- TiIrCuGa (F-43m): DFT-PBEsol B0 197 GPa
- Ca4AsSbO (I4mm): MACE-MPA-0 (machine-learned potential) B0 45 GPa
- RbKH2Cl4 (I422): DFT-PBEsol B0 15 GPa
- Mg2AlGa3O8 (Cm): MACE-MPA-0+D3(BJ) (machine-learned potential) B0 195 GPa
- MgRhCuSn (F-43m): DFT-PBEsol B0 129 GPa
- CaIn2Se4 (Fd-3m): DFT-PBEsol B0 52 GPa
- HgSO4 (Pmn21): DFT-r2SCAN B0 73 GPa
- MgAl2TiO6 (R3): rigid-ion Morse (force field) B0 212 GPa